Computed values

Within transition-state theory on RPBE with r2SCAN+rVV10's prefactor, a single Cu adatom on 1 ML pseudomorphic Pd/Mo(110) (remark: not checked against measurements; the added element's arrangement is assumed) is found to have a k_hop per path along the easiest direction (T = 25 °C) of 2.9e+08 s⁻¹, a k_hop per path along the easiest direction (T = 100 °C) of 1.8e+09 s⁻¹, a k_hop per path along the easiest direction (T = 250 °C) of 1.4e+10 s⁻¹ and a k_hop per path along the easiest direction (T = 400 °C) of 4.3e+10 s⁻¹.

A Hf atom (bonded to 7 O at 2.04 to 2.38 Å; 2.1 Å from the defect's centre; 3.2 Å into the monoclinic HfO2(010) from the electrode's outer plane) at an O vacancy (2.1 Å into the monoclinic HfO2(010) from the electrode's outer plane) in a stack of m-HfO₂(010) with TiN(001) top and bottom electrodes and 7.5 additional O atoms per nm² was studied in LAK ΔSCF on r2SCAN geometries (remark: atoms' shifts narrowly missed their lab check; one small model of the interface; includes a wider rearrangement of the stack; the oxide's binding energies are probably too high), where its Hf 4f core-level shift relative to the free HfF₄ molecule (solid BE from EF, molecular BE from E_vac) equals -8.17 eV.

A full inhibitor layer of bis(dimethylamino)dimethylsilane (bound by SiMe2(NMe2)2 + H* → SiC4H12N* + C2H7N) on amorphous Al₂O₃ with 7.2 OH/nm² (A = 1.11 nm², θ = 1.8 molecules nm⁻²) was studied in rev-vdW-DF2//r2SCAN+rVV10 (remark: r2SCAN+rVV10 missed its lab check on layers' densities and losses; one patch of a glass that a learned potential made; the full layer is bonded otherwise than a lone molecule; the slab has a lower form), where its average energy change of the reaction per molecule equals -1.20 eV and its reaction energy of putting back the most weakly held molecule equals -1.17 eV.

the gas-phase reaction [ZnF2]2 → 2 ZnF2 was studied in PBE0-D3(BJ) (remark: not checked against measurements), where its heat of dissociation at 298 K equals 119.0 kJ/mol and its entropy of reaction, ΔS_rxn (T = 298 K, P = 1 bar) equals 130 J/(mol K).

Within HSE06//r2SCAN+rVV10, the reaction 1/2 N2(g) → N(surface) on N/Ge(100), coverage 9.4 N nm⁻², adsorbed on the clean p(2×2) buckled-dimer reconstruction (surface unit cell of 1.28 nm²) (remark: r2SCAN+rVV10 missed its lab check on metals; a rebuilt layer, which a real surface needn't reach) is found to have a cumulative average reaction energy up to this coverage, starting from zero of 0.26 eV and an average reaction energy from 6.2 per nm² to this coverage of 0.14 eV.

a Pbcn ZrO₂ (101) slab in vacuum (8 cation layers) (indexed with a = 5.0 Å, b = 5.6 Å, c = 5.2 Å, coverage of 2 H₂O per 41 Å² on each surface) was studied in one-shot HSE06 on r2SCAN+rVV10 orbitals and geometries (remark: not checked against measurements), where its parent-crystal ΔE vs. bulk monoclinic (P21/c) equals 108.6 meV per cation.

The reaction N2H4(g) → N2H3* + H* (dissociative adsorption; N2H3 goes to the Ga atom and H to the N atom) at two bonded surface atoms (bare Ga and bare N) on clean GaN(11-20) (1.14 nm² cell) was studied in r2SCAN+rVV10, where its saddle-point distance R(N···Ga) of the bond formed in the reaction equals 1.97 Å, its saddle-point distance R(H···N) of the bond formed in the reaction equals 1.28 Å, its TS bond length of the scissile N-H bond equals 1.39 Å and its lower limit for the imaginary reaction-coordinate frequency of the activated complex equals 1363 cm^-1.

Within transition-state theory on optB88-vdW//r2SCAN+rVV10, the reaction HfCl4 → HfCl3* + Cl* on model native oxide of Mo: a-MoO₃, 4.1 OH nm⁻² (1.46 nm² surface unit cell, gas-phase pressure of 10 Pa) (remark: r2SCAN+rVV10 missed its lab check on sticking probabilities; an upper limit; from a constrained structure, not a true saddle; one patch of a glass that a learned potential made; other bonds change too; the product can fall back, so it assumes a further step that takes 1 s; with estimated vibrations) is found to have a log10 of the net turnover frequency in s⁻¹ at 150 °C, neglecting competing reactions of -0.8, a log10 of the net turnover frequency in s⁻¹ at 250 °C, neglecting competing reactions of -3.3, a log10 of the net turnover frequency in s⁻¹ at 350 °C, neglecting competing reactions of -5.0 and a log10 of the net turnover frequency in s⁻¹ at 450 °C, neglecting competing reactions of -6.2.

Within RPBE on rescaled r2SCAN geometries, gold (Au) in Fm3̄m (remark: not checked against measurements) is found to have an area-normalized bulk ballistic conductance G_bal/A along [101̄] at 300 K of 0.873 ×10¹⁵ S/m².

An O atom (neighbours Zn at 1.95 Å (which has 4 O), In at 2.06 Å (5 O), In at 2.13 Å (6 O)) in amorphous In-Zn-O with In:Zn = 5:1 (defect-free quenched configuration #2) was studied in r2SCAN ΔSCF (remark: not checked against measurements; a learned potential made the glass), where its XPS chemical shift ΔEb of the O 1s level relative to its mean in the defect-free film equals -0.64 eV.

substitutional point defect H_N in an unsupported h-BN monolayer was studied in HSE06 (remark: such values missed their lab check), where its (+1/+2) level relative to the valence band maximum equals -0.50 eV, its Fermi-level position of the +2/+1 charge-state transition, with the vacuum level as zero equals -7.07 eV, its (0/+1) level relative to the valence band maximum equals 0.16 eV, its Fermi-level position of the +1/0 charge-state transition, with the vacuum level as zero equals -6.41 eV, its acceptor ionization energy (−1/0) equals 5.50 eV and its Fermi-level position of the 0/-1 charge-state transition, with the vacuum level as zero equals -1.07 eV.

The reaction [C2H3O2]* + Hf(MeCp)2Me(OMe) → Me* + [C2H3O2]Hf(MeCp)2(OMe)* (Hf(MeCp)2Me(OMe) = methoxo(methyl)bis(methylcyclopentadienyl)hafnium) at a full inhibitor layer of acetic acid (bound by AcOH + OH* → C2H3O2* + H2O; 6.7 per nm²) on amorphous HfO2 with 6.7 OH per nm² (1.19 nm² cell) was studied in HSE06-D3(BJ)//r2SCAN+rVV10 (remark: not checked against measurements; one patch of a glass that a learned potential made; other bonds change too), where its ΔE‡ relative to the separated reactants equals 1.08 eV, its ΔE‡ (from the adsorbed state) equals 2.01 eV and its reaction energy before product desorption, relative to the separated reactants equals 0.89 eV.

the gas-phase dissociative ionization e⁻ + CF3C≡CF → C3F3⁺ + F + 2 e⁻ (parent molecule: tetrafluoropropyne) was studied in r2SCAN-D4//ωB97X-D3(BJ), where its thermodynamic threshold energy at 0 K equals 12.79 eV.

brookite TiO₂(001) (Pbca, free-standing slab, 6 cation layers) (indexed with a = 9.2 Å, b = 5.4 Å, c = 5.1 Å, coverage of 5 H₂O per 50 Å² on each surface) was studied in r2SCAN+rVV10 (remark: not checked against measurements; some molecules are loosely bound and turn easily; sensitive to the arrangement of H; the k-mesh can miss a band edge), where its electron affinity from the bulk band edge for the surface with the higher vacuum level equals 4.00 eV and its χ (bulk CBM, lower-E_vac side) equals 3.26 eV.

the gas-phase dissociation HfH(vinyl)3 → Hf(vinyl)3 + H was studied in PBE0-D3(BJ)//ωB97X-D3(BJ) (remark: not checked against measurements), where its bond dissociation energy D_0 equals 3.22 eV.

Within r2SCAN+rVV10, HCHO(ads) on freestanding ML-MoS₂ (molecular adsorption, coverage 0.72 nm⁻²) is found to have a min. nonbonded d(C···S), C in adsorbate, S in surface of 3.23 Å, a largest change in carbon-oxygen bond length on adsorption of 0.002 Å and a largest change in carbon-hydrogen bond length on adsorption of 0.002 Å.

Al-doped polar orthorhombic Hf₀.₅Zr₀.₅O₂ (Pca2₁) with Al on 6.25% of cation sites and charge-compensating vacancies on 1.56% of O sites (ε = -2% (biaxial), (001) film, Hf₁₅Zr₁₅Al₂O₆₃ SQS supercell, uniform P reversal, oxygen moving across the cation planes via a Pbcm structure) was studied in r2SCAN+rVV10, where its saddle-point volume per cation site equals 32.00 Å3 and its calculated energy band gap (at the transition state) equals 3.74 eV.

Within PBE0-D3(BJ)/SMD//B3LYP-D4, the aqueous cleavage of the Si-Ge bond of Si(OSiH3)2(GeH3)-GeH3 (a cluster model of SiGe under its native oxide) by F⁻ (3 additional explicit water molecules, 1 M etchant, associative mechanism) (remark: this method missed its lab check) is found to have a Gibbs energy change ΔG for forming the prereaction complex from the separated reactants at 25 °C of 42.6 kJ/mol, a relative free energy ΔG of the adduct IM1 at 25 °C (separated reactants taken as zero) of 36.4 kJ/mol, a free energy of the second transition state (Si–Ge bond breaking) relative to the isolated reactants at 25 °C of 47.6 kJ/mol, a ΔG(IM2) relative to isolated reactants (bond cleaved, new group on central atom, T = 25 °C) of 28.4 kJ/mol, a G(Int3) − G(separated reactants) at 25 °C (Int3: bond cleaved, new group on the centre) of 49.3 kJ/mol and a Gibbs energy ΔG of the post-reactive complex relative to the reactants at infinite separation (25 °C) of -45.8 kJ/mol.

Within RPBE ΔSCF on r2SCAN+rVV10 geometries, a C atom (in CHF2; bonded to H and 2 F, and to Ru of the surface) of reacted CF2 (turned into CHF2 (with H from the slab, on Ru)) on Ru(0001) fully covered with fcc-site H (at a coverage of 0.99/nm²) (remark: not checked against measurements; other products may be lower) is found to have a ΔEB(C 1s) relative to C bound to 2 F in CF₂(g), with the adsorbate-free work function φ added to the Fermi-referenced EB of -5.97 eV.

Within RPBE on rescaled r2SCAN geometries, a freestanding 0.69-nm-thick (100)-oriented thin film of tantalum arsenide (TaAs) in I4₁md (4 monolayers, 300 K, transport along [010]) (remark: not checked against measurements; very sensitive to the Fermi level) is found to have a ballistic-limit G/W of 1.56 G₀/nm, a ballistic Landauer conductance per cross-sectional area G/A of 0.174 ×10¹⁵ S/m², an area-normalized ballistic conductance relative to bulk of 4.30 and a σ/σ_bulk (same constant τ) of 1.88.

An O atom (bonded to 3 In and 1 Zn at 1.91 to 2.27 Å) in amorphous phase of In-Ga-Zn-O with 3:1:2 cation stoichiometry (defect-free quenched configuration #2) was studied in LAK on r2SCAN geometries (remark: such values missed their lab check; a learned potential made the glass), where its ¹⁷O quadrupole coupling constant (C_Q) equals 2.31 MHz.

An O atom (neighbours Ga at 1.87 Å (which has 4 O), In at 2.04 Å (4 O), In at 2.20 Å (4 O); 2.53 Å from the defect) at an O vacancy (charge 0; the missing O was bonded to 3 In; nearest metals In at 1.8 Å, In at 2.0 Å, In at 2.0 Å, Ga at 3.2 Å and In at 3.6 Å) in amorphous In-Ga-O with In:Ga = 1:1 (spectral broadening 1 eV, measured ZnO peak used as the energy calibration standard) was studied in r2SCAN with a full core hole (remark: not checked against measurements; a learned potential made the glass), where its O K-edge XANES peak height (absolute cross section, peak 1 of 3) equals 0.80 Mb, its O K-edge absorption cross section at the 2nd of 3 peaks equals 0.82 Mb and its oxygen K-edge X-ray absorption cross section at peak 3 of 3 equals 0.41 Mb.

HCl* on I-precovered Rh(111), 6.0 I nm⁻² (1.01 nm² surface supercell) was studied in rev-vdW-DF2 (remark: this method missed its lab check on clean surfaces; it binds differently on the clean surface), where its ΔE_ads relative to the clean surface (positive = weaker adsorption) equals -0.08 eV.

Within rev-vdW-DF2, cementite-type Pd₃P is found to have an ω_max (no LO–TO splitting) of 397 cm^-1, a zero-point energy of 0.031 eV per atom and a phonon entropy at 298 K per mole of formula units of 144.4 J/(mol K).

Within PBE0-D3(BJ) on r2SCAN+rVV10 geometries, one Ne atom in densified a-SiO₂ (at the bottleneck of one simulation cell, within a ring of 7 Si and 7 O, centered 2.06 Å from the nearest atom of the unperturbed glass, shortest contact Ne···O 2.30 Å) (remark: not checked against measurements; the glass is a bond-switching model) is found to have a permeation activation energy EP (maximum along the most favorable pathway through the glass, measured from the free gas) of 1.03 eV and a diffusion activation energy ED (maximum along the most favourable pathway through the glass, measured from the most stable site) of 1.06 eV.

B33 HfNi (r2SCAN-relaxed structure, a < c < b) was studied in LAK, where its ballistic-limit conductance per cross-sectional area, current crossing the (001) plane equals 0.443 ×10¹⁵ S/m², its ballistic-limit conductance per cross-sectional area, current crossing the (100) plane equals 0.600 ×10¹⁵ S/m², its ballistic-limit conductance per cross-sectional area, current crossing the (010) plane equals 0.514 ×10¹⁵ S/m², its ballistic-limit conductance per cross-sectional area, current crossing the (110) plane equals 0.594 ×10¹⁵ S/m², its ballistic-limit conductance per cross-sectional area, current crossing the (101) plane equals 0.587 ×10¹⁵ S/m² and its ballistic-limit conductance per cross-sectional area, current crossing the (011) plane equals 0.466 ×10¹⁵ S/m².

Within transition-state theory on rev-vdW-DF2//r2SCAN+rVV10, the reaction [C6H6N]* + MoO2Cl2 → Cl* + [C6H6N]MoO2Cl at a full inhibitor layer of aniline (bound by aniline → C6H6N* + ½ H2; 4.5 per nm²) on TiN(100) (clean surface) (1.78 nm² surface unit cell, gas-phase pressure of 10 Pa) (remark: not checked against measurements; from a constrained structure, not a true saddle; in the adsorbed product the ligand only bridges to the surface; its electronic state is in doubt; the top may be a constrained point on the way into the layer; with estimated vibrations) is found to have a log10 of the net turnover frequency in s⁻¹ at 250 °C, neglecting competing reactions of -14.8, a log10 of the net turnover frequency in s⁻¹ at 400 °C, neglecting competing reactions of -11.6 and a log10 of the net turnover frequency in s⁻¹ at 550 °C, neglecting competing reactions of -9.5.

Within rev-vdW-DF2, atomic Al adsorbed on Al-terminated γ-TiAl(110) is found to have a minimum adsorbate–surface Al–Ti distance of 2.68 Å and a shortest adsorbate-surface Al-Al bond length of 2.79 Å.

Within r2SCAN+rVV10 with HSE06 band edges, a Co interstitial in zinc blende indium phosphide (remark: a lower state may be missing; a charge may not be stable; unreliable, as a larger cell changes the relaxation energy greatly) is found to have a relaxation energy E_rel (electron capture, initial charge +2) of 0.23 eV and an average phonon energy for electron capture in charge state +2 of 25 meV.

Within r2SCAN+rVV10, one HCl molecule in a-Si:H with C_H = 10 at.% (simulation cell: H₁₂Si₁₀₈) (bottleneck of one supercell, 11-atom Si ring, centered 1.25 Å from the nearest atom of the pristine host, shortest guest–host distance 1.99 Å for H···H) (remark: not checked against measurements; a learned potential made the glass; for the intact gas, which may also react with the glass) is found to have a permeation activation energy EP (maximum along the most favorable pathway through the glass, measured from the free gas) of 2.90 eV, a diffusion activation energy ED (maximum along the most favourable pathway through the glass, measured from the most stable site) of 2.57 eV and a change in the permeation barrier due to zero-point motion of 0.06 eV.

An O atom (bonded to 1 In, 1 Ga and 1 Zn at 1.81 to 2.16 Å) in amorphous InGaZnO4 of low density (5.53 g/cm³) (defect-free, quenched sample 7) was studied in r2SCAN with semicore states (remark: such values missed their lab check; a learned potential made the glass), where its ¹⁷O quadrupole coupling constant (C_Q) equals 5.45 MHz.

a 3C-SiC crystal (F-43m) with 1.5×10²¹ antimony atoms per cubic centimeter incorporated on 3.12% of its silicon sites (neutral dopants arranged periodically, fixed undoped r2SCAN cell, without spin-orbit interaction) was studied in LAK on r2SCAN geometries (remark: not checked against measurements), where its Fermi level position above the CBM equals 0.623 eV.